r2SCAN meta-GGA gives SrY₃HfN₅ [P4/nmm, #129] a net magnetic moment of 0.00 μB/atom.

r2SCAN+rVV10 gives TaC₂O₆ [P-1, #2] a net magnetic moment of 0.00 μB/atom.

r2SCAN meta-GGA gives ZnWSiN₄ [Cmcm, #63] a net magnetic moment of 0.00 μB/atom.

HSE06 hybrid DFT predicts that Be₁₅Al₄O₂₁ [P31m, #157] has a net magnetic moment of 0.00 μB/atom.

r2SCAN+rVV10 gives V3PdSb3 [P3] a net magnetic moment of 0.00 μB/atom.

r2SCAN meta-GGA gives YScMnNiIr [Pmmm] a net magnetic moment of 0.00 μB/atom.

r2SCAN+rVV10 predicts that NbAl₂C₃ [R3m, #160] has a net magnetic moment of 0.00 μB/atom.

r2SCAN meta-GGA gives Mg₃FeInN₄ [Pna2₁, #33] a net magnetic moment of 0.00 μB/atom.

r2SCAN+rVV10 predicts that Ca₃Y₂Bi₃ [P6₃/mcm, #193] has a net magnetic moment of 0.00 μB/atom.

r2SCAN meta-GGA gives HoNiPb₅ [P2₁/m, #11] (remark: 4f moments left out) a net magnetic moment of 0.00 μB/atom.

r2SCAN meta-GGA gives ZnSnP₂ [P-42c, #112] a net magnetic moment of 0.00 μB/atom.

r2SCAN meta-GGA gives CoNiAs [Amm2, #38] a net magnetic moment of 0.00 μB/atom.